With PBEsol on r²SCAN+rVV10 geometries, we obtain for a short-circuited metal-insulator-metal stack (metal: Pt(111), insulator: wurtzite Al0.67Sc0.33N(0001)) (8 cation planes thick, ordered alloy with zigzag chains of the rarer cation, fcc Pt strained to fit the film, single domain, with 1/3 F added for each outermost cation at its top interface, polarized away from the top interface) (remark: not checked against measurements; an interface reacted) a shift of the top interface's electron barrier from the stoichiometric interface's of 0.20 eV.
With DFT (PBEsol), we obtain for random substitution of rhodium by niobium in cubic rhodium (Rh) (space group Fm-3m) (2.9 per 100 lattice sites) a shortest distance from Nb to the nearest Nb of 2.90 Å, a shortest distance from Nb to the nearest Rh of 2.58 Å and a shortest distance from Rh to the nearest Rh of 2.61 Å.
Calculations on gaseous RuH(acac)2 (acac: acetylacetonate) with ωB97M-V//ωB97X-D3(BJ) yield a ground-state spin multiplicity of 2.
With r2SCAN meta-GGA, we obtain for an In atom (neighbours O at 2.18, 2.22, 2.22, 2.25 and 2.44 Å; H at 1.79 Å; nearest metal Zn at 3.00 Å; 1.79 Å from the defect) at an O vacancy holding one H (charge -1; as H on metal; the missing O was bonded to 3 In; nearest metals In at 2.1 Å, In at 2.6 Å, In at 2.6 Å, Ga at 2.6 Å and Ga at 3.1 Å) in a-InGaZnO (In:Ga:Zn = 2:1:3) (remark: not checked against measurements; a learned potential made the glass; the structure isn't a minimum in HSE06; it may ionize in a larger cell; metals trap two of the electrons, and in HSE06 such forms are almost never as stable as charge +1; without the cell's charged background, about 0.2 eV higher per unit of positive charge; with the core hole its sign may differ) an initial-state In 1s binding-energy shift (relative to its element's mean in the defect-free film) of 0.30 eV and an initial-state In 1s binding-energy shift (relative to the same atom without the defect) of 0.16 eV.
Calculations on an In atom (bonded to 4 O; to 5 O without the defect; 2.75 Å from the defect) at an O vacancy holding one H (charge +1; as H on metal; the missing O was bonded to 2 In and 2 Zn; nearest metals Zn at 1.9 Å, In at 2.3 Å, Zn at 2.6 Å, In at 2.7 Å and Zn at 3.1 Å) in amorphous ternary oxide containing indium and zinc in a mole ratio of 1 to 2 with HSE06 on r²SCAN geometries (remark: such values missed their lab check, which had only other elements; a learned potential made the glass) yield a quadrupole coupling C_Q of ¹¹⁵In of -111 MHz.
Calculations on an added C atom (bonded to 6 Ti at 2.05 to 2.10 Å; 1.1 Å into the electrode from the electrode's outer plane that the polarization points towards) at C on N's site (1.1 Å into the electrode from the electrode's outer plane that the polarization points towards) in a stack of orthorhombic Hf0.5Zr0.5O2 sandwiched between two TiN(111) electrodes with 5.6 extra O/nm² with r²SCAN ΔSCF (remark: atoms' shifts narrowly missed their lab check; one small model of the interface; the oxide has a head-to-head domain wall) yield a core-level C 1s binding energy (from the Fermi level, calibrated to one measured line) of 282.46 eV.
With HSE06-D3(BJ)//r²SCAN+rVV10, we obtain for the reaction Ga-O-H* + Zr(NMe2)4 → Ga-O-Zr(NMe2)3* + HNMe2 (next cycle's ligand exchange; following O-H* + GaMe3 → O-GaMe2* + CH4 and then O-GaMe2* + H2O → O-GaMe(OH)* + CH4 and then O-GaMe(OH)* + H2O → O-Ga(OH)2* + CH4; the grafted Ga is bonded to one O and one OH of the surface) on low-cristobalite SiO2(101) carrying 4.9 single (Q³) SiOH groups per 100 Å² (1.63 nm² cell) (remark: not checked against measurements; includes a rearrangement of the surface; the starting surface has a lower form) an adsorption energy before reaction (negative if bound) of -2.41 eV.
Calculations on F at a vacancy trap on the Nb sublattice of trigonal diniobium nitride (Nb2N) (space group P-31m) (F next to 3 Nb and 3 N, including the vacancy's formation, F taken from HF with release of H2, removed Nb referred to the pure element) with PBEsol on rescaled r²SCAN geometries (remark: not checked against measurements) yield a solution energy (without zero-point energy) of 3.06 eV and a solution energy (with zero-point energy from r2SCAN) of 3.01 eV.